DFT results

We ran DFT-PBEsol on Au3Ge2 (space group P-1) and found that its bulk elastic modulus is 111 GPa.
When LiSnAs (space group R-3m) is calculated with WC, the calculated ε(lowest unoccupied) − ε(highest occupied) is 0.000 eV.
We ran DFT-r2SCAN on Bi replacing Sb (next to 2 Au and 3 Se) in AuSb3Se3 (space group P2_1/m, No. 11) (1 in 12) and found that its DOS near E_F (about ±0.4 eV) is 0.328 states/eV per atom.
When the (100) face of InAuCa (space group Pnma, No. 62) (7.3 Å film) is calculated with r2SCAN+D4, the DOS near E_F (about ±0.2 eV) is 0.568 states/eV per atom.